Cd2Cu3S3Se2 (R3m) by PBEsol -> energy of formation -0.3 eV per atom
half-Heusler BiLuNi, -0.5% biaxial strain parallel to (001) by PBEsol -> volume 21 Å³ per atom
monoclinic CrO2Pd (C2/m), -1.5% biaxial strain parallel to (010) by PBE -> net moment 0.0 μB per atom
rhombohedral Br3Cs2I3Sn (R3m) by PBEsol -> volume 40 Å³ per atom